Calculated properties

Q: What does transition-state theory on optB88-vdW//r2SCAN+rVV10 give for the reaction O-H* + Ru(chd)(CO)3 → O-Ru(CO)3(chd·H)* (Ru(chd)(CO)3 = tricarbonyl(1,3-cyclohexadiene)ruthenium) at a full inhibitor layer of bis(dimethylamino)dimethylsilane (bound by SiMe2(NMe2)2 + H* → SiC4H12N* + C2H7N; 0.7 per nm²) on methylated amorphous SiO2 (a model of SiOCH), with 2.8 Si-CH3 and 1.4 OH per nm² (1.45 nm² cell, gas at 10 Pa) (remark: not checked against measurements; from a constrained structure, not a true saddle; one patch of a glass that a learned potential made; the slab may have a lower form; with estimated vibrations)?
A: The log10 k_fwd (k_fwd in s⁻¹, adsorbed reactant) at 250 °C is -20.1.